Computed values

Sr3Si2As4 in C2/c by r2SCAN+rVV10 => D_calc 4.27 g/cc, energy above the convex hull of competing phases -55 meV per atom, cohesive energy per atom 4.09 eV/atom